Computed values

Calculations on Cd2Hg4STe5 (space group No. 156) (+0.5% uniaxial strain along [1-100]) with SOGGA yield an energy difference ΔE with respect to the unstrained lattice of 0.054 meV per atom and an applied uniaxial stress (σ > 0 for tension) of 0.145 GPa.
Calculations on AgAuS (space group No. 11) (+1% biaxial strain in the (100) plane) with rVV10 yield an energy difference ΔE with respect to the unstrained lattice of 0.881 meV per atom and a direction-averaged in-plane stress σ_ip (positive for tension) of 0.592 GPa.